Calculated properties

Crystal, Space group, Functional, Enthalpy of formation [eV/atom]
ScHf2TaCo8, R3m, DFT (r2SCAN), -0.21
P4O7, P2_1/c, r²SCAN+rVV10, -1.81
GaCrVO6, P4_2nm, r²SCAN+U, -2.11
CsMn(PO4)2, C2/m, r²SCAN+U, -2.16
Na2Ni3Se4, Fmmm, DFT (r2SCAN), -0.62
ScIrIn, P-62m, DFT (r2SCAN), -0.73
ZrGaAl6, Cmmm, DFT (r2SCAN), -0.15
TiTa2Fe3, P4/mmm, DFT (r2SCAN), -0.10
CdNp4O12, C2/m, r²SCAN+U, -2.77
Ce3OsI3, P2_1/m, r²SCAN+rVV10, -1.12
CsMoF4, P2_1/c, r²SCAN+U, -2.93
C15H23NO, C2, r²SCAN+rVV10, -0.13
Fr2NaMoF6, Fm-3m, r²SCAN+U, -2.98
Co2Al3, I4/mmm, DFT (r2SCAN), -0.46
HfIrGa5, P4/mmm, DFT (r2SCAN), -0.44
Rb5Zr2F13, C2/m, DFT (r2SCAN), -3.60